Calculated properties

Q: What does PBEsol give for the 8-formula-unit perovskite SrZrO3 cell containing 1 In and 1 Nb in place of Zr atoms (stress-free P-1 structure, most stable ordering found, pseudocubic frame with a ≤ b ≤ c) (remark: the same calculation in PBEsol on the r2SCAN+rVV10 structure missed its lab check)?
A: The electronic dielectric constant along a is 4.70, the b-axis optical permittivity is 4.72 and the high-frequency dielectric constant along c is 4.72.

Q: What does LDA give for perovskite SrZrO3:Mg (1 Mg_Sr per 8 f.u.) (relaxed to zero stress, space group Pm, pseudocubic lattice a ≤ b ≤ c) (remark: the same calculation in PBEsol on the r2SCAN+rVV10 structure missed its lab check)?
A: The electronic dielectric constant along a is 4.66, the b-axis optical permittivity is 4.59 and the high-frequency dielectric constant along c is 4.59.

Task: estimate the LDA result for (Na, Ta) co-substituted perovskite SrTiO3 (2 Na on Sr sites and 2 Ta on Ti sites per 8 formula units) (one quasirandom supercell, relaxed to zero stress, Cm, pseudocubic axes chosen so that a ≤ b ≤ c) (remark: the same calculation in PBEsol on the r2SCAN+rVV10 structure missed its lab check).
Answer: electronic dielectric constant along a 5.86, b-axis optical permittivity 5.90 and high-frequency dielectric constant along c 5.90

Q: What does PBEsol on r2SCAN+rVV10 geometries give for GdScO3 with the perovskite structure (epitaxial (111) film, +2% in-plane biaxial strain, P21/c symmetry, axes apc ≤ bpc ≤ cpc) (remark: this method missed its lab check)?
A: The electronic dielectric constant along a is 4.92, the b-axis optical permittivity is 4.92 and the high-frequency dielectric constant along c is 4.67.

Task: estimate the PBEsol on r2SCAN+rVV10 geometries result for TiO2 in the rutile structure with V on 1 of the Ti sites and N on 1 of the O sites in 16 formula units (lowest-energy arrangement identified, zero stress, space group Cm (No. 8), axes of the ideal rutile cell with a ≤ b) (remark: this method missed its lab check).
Answer: electronic dielectric constant along a 7.51, b-axis optical permittivity 7.51 and high-frequency dielectric constant along c 8.86

Q: What does LDA give for the Ruddlesden-Popper phase Ba3Hf2O7 ((001) film at -2% biaxial strain, space group Ccce, the ideal Ruddlesden-Popper cell's axes a ≤ b) (remark: the same calculation in PBEsol on the r2SCAN+rVV10 structure missed its lab check)?
A: The electronic dielectric constant along a is 4.56, the b-axis optical permittivity is 4.56 and the high-frequency dielectric constant along c is 4.60.

Q: What does PBEsol give for the 8-formula-unit perovskite SrZrO3 cell containing 1 Zn and 2 Nb in place of Zr atoms (stress-free P-1 structure, most stable ordering found, pseudocubic frame with a ≤ b ≤ c) (remark: the same calculation in PBEsol on the r2SCAN+rVV10 structure missed its lab check)?
A: The electronic dielectric constant along a is 4.85, the b-axis optical permittivity is 4.81 and the high-frequency dielectric constant along c is 4.83.

Task: estimate the PBEsol on r2SCAN+rVV10 geometries result for rocksalt SrO with 4 Sr replaced by Mg in a supercell of 16 formula units (one SQS realization, zero-stress geometry, s.g. P1, a ≤ b ≤ c in pseudocubic notation) (remark: this method missed its lab check).
Answer: electronic dielectric constant along a 3.82, b-axis optical permittivity 3.82 and high-frequency dielectric constant along c 3.82

Task: estimate the PBEsol result for perovskite KTaO3:Nb (2 Nb_Ta per 8 f.u.) (one quasirandom supercell, relaxed to zero stress, Cm, pseudocubic axes chosen so that a ≤ b ≤ c) (remark: the same calculation in PBEsol on the r2SCAN+rVV10 structure missed its lab check).
Answer: electronic dielectric constant along a 5.58, b-axis optical permittivity 5.58 and high-frequency dielectric constant along c 5.49

Task: estimate the PBEsol result for the 8-formula-unit perovskite CaTiO3 cell containing 1 In and 1 Ta in place of Ti atoms (most stable configuration found, fully relaxed, P1 symmetry, pseudocubic a ≤ b ≤ c) (remark: the same calculation in PBEsol on the r2SCAN+rVV10 structure missed its lab check).
Answer: electronic dielectric constant along a 5.63, b-axis optical permittivity 5.59 and high-frequency dielectric constant along c 5.54

Q: What does PBEsol give for a perovskite BaTiO3/BaSnO3 (001) superlattice (2 and 2 cation planes in turn, stress-free, space group Amm2, pseudocubic axes a ≤ b) (remark: the same calculation in PBEsol on the r2SCAN+rVV10 structure missed its lab check; its symmetry isn't settled)?
A: The electronic dielectric constant along a is 5.11, the b-axis optical permittivity is 5.11 and the high-frequency dielectric constant along c is 5.31.

Q: What does LDA give for BaZrO3 perovskite with 1 W on Zr sites and 1 barium vacancy per 8 f.u. (stress-free R3m structure, most stable ordering found, pseudocubic frame with a ≤ b ≤ c) (remark: the same calculation in PBEsol on the r2SCAN+rVV10 structure missed its lab check)?
A: The electronic dielectric constant along a is 5.00, the b-axis optical permittivity is 5.00 and the high-frequency dielectric constant along c is 5.00.